r2SCAN meta-GGA run on Sr4Pd2Ag3 in C2/m, monoclinic finished: cell volume per atom = 28.4 Å3/atom